With rev-vdW-DF2, we obtain for the band of the twist of CH2 bonded to two C (the higher in wavenumber of 2 such; one mode per cell) at the reacting site after the step O-H* + SiMe3(NC4H8) → O-SiMe2(NC4H8)* + CH4 on Q³ α-cristobalite SiO₂(101) surface (4.9 SiOH nm⁻²) (1.6 nm² supercell) (remark: not checked against measurements; the product may have lower forms) a surface-normal component of the infrared intensity per cell of 0.3 km/mol.
Calculations on the band of the bend of OH bonded to two Al (mixed with the antisymmetric Mo-F stretch of F bonded to Mo; the 7th highest in wavenumber of 7 such; one mode per cell) at the reacting site before the step O-H* + (O)2MoF4* → (O)3MoF3* + HF (earlier: MoF6 binds at O-H and loses F as HF, then the grafted group loses F as HF to another O-H) on surface-hydroxylated α-Al₂O₃(0001) with bridge-bonded OH at an areal density of 15.3 nm⁻² (1.4 nm² supercell) with DFT-PBEsol (remark: not checked against measurements; less sure, as it couples to atoms that were held) yield a surface-normal component of the infrared intensity per cell of 0.0 km/mol.
Calculations on the band of the symmetric C-H stretch of CH3 bonded to Sn (3 modes per cell) at the reacting site before the step O-SnMe3* + H2O → O-SnMe2(OH)* + CH4 (earlier: SnMe4 binds at O-H and loses Me as CH4) on a-InGaZnO₄ (6.9 OH/nm²) (1.2 nm² supercell) with DFT-PBEsol (remark: not checked against measurements; one small patch, and a learned potential made the glass) yield a surface-normal component of the infrared intensity per cell of 10 km/mol.
With r2SCAN+rVV10, we obtain for the band of the antisymmetric Si-N stretch of NH bonded to two Si (2 modes per cell) at the reacting site after the step N-H* + HfI4 → N-HfI3* + HI on β-Si₃N₄(0001) surface terminated with 6.0 NH₂ and 6.0 NH per nm² (1.5 nm² supercell) (remark: not checked against measurements; the product may have lower forms) a surface-normal component of the infrared intensity per cell of 21 km/mol.